Formula & Space group & System & Theory & Remark & Result \\
\hline
Co-Al compound CoAl$_5$ & P$\bar{3}$m1 & substitutional gallium on the aluminum site (GaAl) (site 2 of 3), 1 in 20 & GGA-PBEsol & - & unit-cell edge length a 2.795 Å; c-axis length 13.09 Å; average distance from the impurity site to the 3 nearest atoms 2.443 Å; lattice volume change on a per-atom basis 0.085 % \\
iron cobalt germanide FeCo$_4$Ge & - & thin film exposing the (100) face, about 15 Å thick (on the ordered crystal's own axes) & GGA-PBEsol & - & unit-cell edge length a 3.473 Å; b-axis length 5.034 Å; mean NN distance 2.410 Å; vertical distance between the top and bottom atoms 13.45 Å \\
thallium manganese tin telluride Tl$_2$MnSnTe$_4$ & I$\bar{4}$2m & (100) surface, 12.6 Å film & HSE06 hybrid DFT & not the ground state & conduction band minimum below the vacuum level 4.49 eV \\
ordered Sn$_{0.25}$Ge$_{0.75}$ & I$\bar{4}$2d & substitutional gallium on the tin site (GaSn), 1 in 8 & r2SCAN+SOC & doubtful: it includes the strain energy of another functional's geometry & substitution energy E$_{sub}$ -0.04 eV \\